Simulation summary

| Compound | System | Functional | Remark | Quadrupole interaction constant C_Q of the ⁷¹Ga nucleus [MHz] |
|---|---|---|---|---|
| InGaZnO₄ in the amorphous state | Ga atom (bonded to 4 O; 3.86 Å from the defect) at an O vacancy holding one H (charge -1; as H on metal; the missing O was bonded to 1 Ga and 2 Zn; nearest metals Ga at 1.8 Å, Zn at 2.1 Å, In at 2.5 Å, Zn at 3.0 Å and Zn at 3.4 Å) | HSE06 on r²SCAN geometries | such values missed their lab check; a learned potential made the glass; metals trap two of the electrons, and in HSE06 such forms are almost never as stable as charge +1; includes a lasting rearrangement of the glass; the sign means little, as η is near 1 | -14.9 |